With DFT-PBEsol, we obtain for the (101) surface of TiVAs (P4/nmm) (9.5 Å film) a DOS near EF (about ±0.2 eV) of 0.953 states/eV per atom.
Calculations on Zr3Ti2Zn (P4/mmm, No. 123) with EV93 yield a DOS near EF (about ±0.2 eV) of 1.383 states/eV per atom.
Calculations on the (11-20) surface of Co3NiCu2 (P-6m2) (6.2 Å film) with DFT-HSE06 (remark: doubtful: the cells may be in different spin or electronic states, so their differences needn't come from the stated change) yield a DOS near EF (about ±0.2 eV) of 0.218 states/eV per atom and an electron spin polarization in an energy window around EF of -3.69 %.
Calculations on Y2FeCo3 (10-10) (P6_3/mmc, No. 194) (8.8 Å film) with DFT-r2SCAN yield a DOS near EF (about ±0.2 eV) of 0.786 states/eV per atom, an electron spin polarization in an energy window around EF of -36.68 % and a maximum spin magnetic moment on a single atom of 2.686 μ_B.
With DFT-PBEsol, we obtain for Pd5Au2Sb (100) (I4/mmm, No. 139) (4.1 Å film) (remark: doubtful) a DOS near EF (about ±0.2 eV) of 0.588 states/eV per atom.
With TM, we obtain for Mg2ScPd2 (P-3m1) a DOS near EF (about ±0.2 eV) of 0.560 states/eV per atom.
With vdW-DF2, we obtain for the (110) surface of Zr4TiN5 (I4/m) (20.1 Å film) a DOS near EF (about ±0.2 eV) of 0.465 states/eV per atom.
With DFT-r2SCAN, we obtain for Nb3W4Mo (110) (P4mm, No. 99) (6.7 Å film) a DOS near EF (about ±0.2 eV) of 0.999 states/eV per atom.
Calculations on Ti5Co4Al (P4/mmm, No. 123) with DFT-PBEsol yield a DOS near EF (about ±0.2 eV) of 1.055 states/eV per atom and a maximum spin magnetic moment on a single atom of 0.551 μ_B.
With DFT-PBEsol, we obtain for a (110) surface slab of MnFe2PdNi2 (about 7 Å thick, with Co for the outermost Mn) a DOS near EF (about ±0.2 eV) of 1.015 states/eV per atom, an electron spin polarization in an energy window around EF of -65.13 % and a maximum spin magnetic moment on a single atom of 3.249 μ_B.
Calculations on Sc3NiZn2 (010) (Cmmm, No. 65) (13.7 Å film) with DFT-r2SCAN (remark: doubtful) yield a DOS near EF (about ±0.2 eV) of 0.704 states/eV per atom.
With DFT-PBEsol, we obtain for YTaAl (100) (P4/nmm, No. 129) (10.1 Å film) a DOS near EF (about ±0.2 eV) of 1.069 states/eV per atom.
Calculations on CoPt2Ni3 (Cm, No. 8) with HISS yield a DOS near EF (about ±0.2 eV) of 0.198 states/eV per atom, an electron spin polarization in an energy window around EF of 4.73 % and a maximum spin magnetic moment on a single atom of 2.260 μ_B.
Calculations on Co3Si (110) (Cmcm, No. 63) (14.2 Å film) with N12 yield a DOS near EF (about ±0.2 eV) of 0.848 states/eV per atom, an electron spin polarization in an energy window around EF of -39.48 % and a maximum spin magnetic moment on a single atom of 1.489 μ_B.
With DFT (LDA), we obtain for a (001) surface slab of Ti3In (about 10 Å thick ({10-10} on the underlying hexagonal axes)) a DOS near EF (about ±0.2 eV) of 1.145 states/eV per atom.
With DFT-PBEsol, we obtain for Ca3RhCu (001) (Pmmn, No. 59) (19.4 Å film) (remark: doubtful) a DOS near EF (about ±0.2 eV) of 0.494 states/eV per atom.